Q: What does DFT-PBEsol give for the band of the C-C stretch of CH2 bonded to two C (mixed with the bend of CH bonded to two C and Ir; 2 modes per cell) at the reacting site after the step O-H* + Ir(MeCp)(chd) → O-Ir(chd)* + MeCpH (chd = 1,3-cyclohexadiene) on Q³ α-cristobalite SiO2(101) surface (4.9 SiOH nm⁻²) (1.6 nm² cell) (remark: not checked against measurements; the product may have lower forms)?
A: The infrared intensity I_⊥ (per cell, field perpendicular to the surface plane) is 14 km/mol.